DFT (r2SCAN) run on LaGeSb (Cmcm), (131) face finished: work function φ = 3.6 eV
DFT (r2SCAN) run on Sm2RhGe3 (P6_3/mmc), (10-11) face finished: work function φ = 3.8 eV
r2SCAN+rVV10 run on SrAg2Bi2 (P4/nmm), (112) face finished: work function φ = 4.1 eV
DFT (r2SCAN) run on W2B (I4/mcm), (312) face finished: work function φ = 4.6 eV
DFT (r2SCAN) run on Co3Pd (P6_3/mmc), (10-11) face finished: work function φ = 4.4 eV
DFT (r2SCAN) run on YPd2Si2 (I4/mmm), (103) face finished: work function φ = 4.1 eV
DFT-PBEsol run on La4Ir (Pbcm), (103) face finished: work function φ = 2.9 eV
DFT (r2SCAN) run on IrAl3 (P6_3/mmc), (0001) face finished: work function φ = 3.7 eV
DFT (r2SCAN) run on ScRh4Si2 (Pnma), (111) face finished: work function φ = 4.0 eV
DFT-PBEsol run on TaNbW (Fmm2), (010) face finished: work function φ = 4.8 eV
r2SCAN+rVV10 run on Y4SbS2 (Cmcm), (023) face finished: work function φ = 3.1 eV
DFT (r2SCAN) run on V3Ru4Si (R-3m), (11-20) face finished: work function φ = 4.6 eV
DFT (r2SCAN) run on L12 Fe3Ge, (111) face finished: work function φ = 4.7 eV
DFT (r2SCAN) run on Ca8Y (I4/mmm), (110) surface finished: work function φ = 2.7 eV
DFT (r2SCAN) run on C40 NbSi2, (22-43) face finished: work function φ = 4.4 eV [measured: NbSi2 (P6222): work function 4.18 eV (298 K)]
DFT (r2SCAN) run on CaTi2N3 (P-3m1), (10-13) surface finished: work function φ = 2.4 eV
DFT (r2SCAN) run on PuSi (Pnma), (111) face finished: work function φ = 3.8 eV
DFT (r2SCAN) run on Mg2Pd5Sn (Pbam), (041) face finished: work function φ = 4.5 eV
DFT (r2SCAN) run on Sc5GeTe4 (C2/m), (31-2) face finished: work function φ = 3.5 eV
DFT-PBEsol run on tetragonal Mo5Si3, (112) face finished: work function φ = 4.3 eV
DFT (r2SCAN) run on Y2Zn3 (Immm), (010) face finished: work function φ = 3.8 eV
DFT (r2SCAN) run on LaTiN2 (Pmmn), (001) face finished: work function φ = 2.2 eV
r2SCAN+rVV10 run on δ-Sb2Te, (01-13) face finished: work function φ = 4.3 eV
DFT (r2SCAN) run on Au6InAl2 (C2/c), (111) face finished: work function φ = 4.7 eV
DFT (r2SCAN) run on AlGeO2 (R-3m), (01-18) face finished: work function φ = 4.5 eV
DFT (r2SCAN) run on Ho6TlGa2 (Immm), (011) face finished: work function φ = 3.4 eV
DFT (r2SCAN) run on Zr6Sn2O (P4/mnc), (100) face finished: work function φ = 3.3 eV
DFT (r2SCAN) run on YPt2Al (P6_3/mmc), (10-12) face finished: work function φ = 3.9 eV
r2SCAN+rVV10 run on FeIn3 (P4_2/mnm), (101) face finished: work function φ = 4.4 eV
DFT (r2SCAN) run on Hf4BN2 (R-3m), (10-14) face finished: work function φ = 3.7 eV
DFT (r2SCAN) run on Tb2Ir2Ga (C2/c), (010) face finished: work function φ = 3.6 eV
DFT (r2SCAN) run on WC-type RuB, (11-20) face finished: work function φ = 4.3 eV